DFT results

formula & functional & remark & valence band discontinuity [eV] & conduction-band discontinuity ΔE$_{C}$ [eV] \\
\hline
Si5Ge3 on GaAs at −1.2% strain, cation first & LDA & positive if it keeps its carrier in the second material & -0.356 & 0.363 \\
AlGaAs2 on SiGe3 at −1.2% strain, cation first & LDA & positive if it keeps its carrier in the second material & 0.841 & -0.0591 \\